crystal & space group & case & method & result \\
\hline
GaAlNP & P3m1, trigonal & (11-20) surface, 3.5 Å thick & PBEsol & mean distance to the nearest neighbour 1.982 Å; distance between the film's outermost nuclei 2.747 Å; shortest distance between two atoms 1.781 Å \\
Mo$_2$S$_3$Se & Cm, monoclinic & two-dimensional (2D) nanosheet, 2-layer-thick film & PBE+D3(BJ) & mean distance to the nearest neighbour 2.420 Å; height between the outermost atoms 9.457 Å; mean spacing of the layers 6.165 Å \\
GaTaTe$_4$ & P2/m, monoclinic & two-dimensional (2D) nanosheet, 3-layer-thick film & PBE+D3(BJ) & mean distance to the nearest neighbour 2.746 Å; height between the outermost atoms 16.27 Å; mean spacing of the layers 6.366 Å \\
Rh$_3$Te$_4$ & C2/m, monoclinic & (001) surface, 5.9 Å thick & PBEsol & mean distance to the nearest neighbour 2.580 Å; distance between the film's outermost nuclei 5.197 Å; shortest distance between two atoms 2.567 Å \\